Q: What does DFT (LDA) give for InCdNb₆ [Pm3̄] (remark: doubtful: the cell and its end members may not have kept one structure)?
A: The energy relative to the composition-weighted average of Nb₃In and Nb₃Cd in their Pm3̄n forms is 4.526 meV per atom.